{"formula": "Al2Pt4Ru", "sg": "I4mm", "xc": "MACE-MPA-0 (machine-learned potential)", "cell volume per atom [Å^3/atom]": 15.1}
{"formula": "Co3Ni8", "sg": "C2/m", "case": "(100) surface, 3.8 Å film", "xc": "PET-OMat-S (machine-learned potential)", "γ_surf [J m⁻²]": 2.51}